Simulation summary

the reaction Al(CH3CH(CH2)CH3)(N(CH3)2)* → Al(CH3CH(CH2)CH3)* + N(CH3)2* on Al-terminated Al3Ti(110) was studied in r2SCAN+rVV10//rev-vdW-DF2 (remark: this method puts whole depositions too far uphill), where its surface reaction energy ΔE, each adsorbate in its own cell equals 0.25 eV.